Crystal  Symmetry  Method  Remark  ΔEf [eV per atom]
monoclinic ZrHf2IrSi4  No. 6  PBEsol  -  -0.7
orthorhombic MgZnCd2F8  No. 71  PBEsol  -  -2.5
ZrVN2  P-6m2  revPBE  doubtful: it includes the strain energy of another functional's geometry  -1.3
triclinic NiP2O6  No. 2  r2SCAN  doubtful: it includes the strain energy of another functional's geometry  -2.0